[DD-RSH-CAM] cristobalite-like GeSe2 (space group I-42d, No. 122), point defect P_i: distance between P and its nearest neighbor Se in the +3 charge state = 2.41 Å